transition-state theory on r2SCAN+rVV10 gives an isolated Zn adatom on Al(110) (remark: this method missed its lab check on barriers; the prefactor is assumed, and may be tenfold off) a rate per path of exchange with a surface atom (25 °C) of 55000 s⁻¹, a rate per path of exchange with a surface atom (100 °C) of 2e+06 s⁻¹, a rate per path of exchange with a surface atom (250 °C) of 1.2e+08 s⁻¹ and a rate per path of exchange with a surface atom (400 °C) of 1.2e+09 s⁻¹.
transition-state theory on PBEsol with r2SCAN+rVV10's prefactor gives one Ti adatom on the Cu(110) surface biaxially compressed by 1.5% (remark: not checked against measurements; the prefactor is assumed, and may be tenfold off; only a scale, as the barrier is under 3 kT) a rate per path of exchange with a surface atom (250 °C) of 1.4e+11 s⁻¹ and a rate per path of exchange with a surface atom (400 °C) of 2.7e+11 s⁻¹.
transition-state theory on r2SCAN+rVV10 with RPBE's prefactor gives an isolated V adatom on Fe(100) (remark: this method missed its lab check on barriers; functionals disagree on its spin; the prefactor is assumed, and may be tenfold off) a rate per path of exchange with a surface atom (25 °C) of 0.00014 s⁻¹, a rate per path of exchange with a surface atom (100 °C) of 0.27 s⁻¹, a rate per path of exchange with a surface atom (250 °C) of 1500 s⁻¹ and a rate per path of exchange with a surface atom (400 °C) of 170000 s⁻¹.
transition-state theory on PBEsol with r2SCAN+rVV10's prefactor predicts that an isolated Ta adatom on Ir(100) (remark: the same calculation in r2SCAN+rVV10 missed its lab check on barriers; the prefactor is assumed, and may be tenfold off) has a rate per path of exchange with a surface atom (25 °C) of 2.2e-12 s⁻¹, a rate per path of exchange with a surface atom (100 °C) of 1.5e-07 s⁻¹, a rate per path of exchange with a surface atom (250 °C) of 0.046 s⁻¹ and a rate per path of exchange with a surface atom (400 °C) of 52 s⁻¹.